S-site-doped 2H-WS2 (P63/mmc) with an atomic ratio F/(S + F) of 2.08% (7.7×10²⁰ cm⁻³), bulk vdW solid, neutral dopant array, undoped-host lattice parameters from r2SCAN+rVV10, site point group m, SOC off; LAK on r2SCAN+rVV10 geometries (remark: not checked against measurements; another form is close in energy, and other methods may prefer it); energy of the conduction valley at 0.25 along K→H above the CBM, undoped host: 0.164 eV; change on doping of the conduction-band valley energy at 0.25 from K to H relative to EC: 0.013 eV
2H-phase WSe2 (P63/mmc) with 12.5% substitution of V for W (dopant density 2.0×10²¹ cm⁻³), neutral dopants periodically arranged in the layered bulk, cell fixed to the undoped r2SCAN+rVV10 one, spin-orbit interaction omitted; LAK on r2SCAN+rVV10 geometries (remark: not checked against measurements); energy of the conduction valley at 0.25 along K→H above the CBM, undoped host: 0.263 eV; change on doping of the conduction-band valley energy at 0.25 from K to H relative to EC: -0.080 eV; energy depth of the K valence valley under the valence band edge, undoped host: 0.223 eV; Δ depth of the K valence valley below the valence band edge, doped vs. undoped: 0.083 eV